DFT results

Task: estimate the optB86b-vdW result for the C_i^× defect in Ca2PtAl3 in #166 (24-atom cell, chemical potentials of the pure elements) (remark: doubtful: it includes the strain energy of another functional's geometry).
Answer: formation energy 2.10 eV